First-principles data

DFT-HSE06 gives Ga$_{2}$Mg$_{5}$(001) in C2/c, monoclinic (slab thickness = 4.5 Å) a calculated electronic band gap of 0.00 eV.
DFT-PBEsol gives Fe$_{4}$MnNi$_{5}$ in P4/m, tetragonal an atomic volume of 10.8 Å3/atom.
DFT-HSE06 predicts that a (10-10) film of Pd4Cu3Ga2 (about 7 Å thick (on the ordered crystal's own axes), with Mn for the outermost Cu) (remark: doubtful) has an electron spin polarization in an energy window around E$_{F}$ of 4.08 %.
DFT-r2SCAN gives NiRu$_{2}$Sc$_{3}$ in P4/mmm, tetragonal a N(E) within ~0.4 eV of E$_{F}$ of 0.508 states/eV per atom.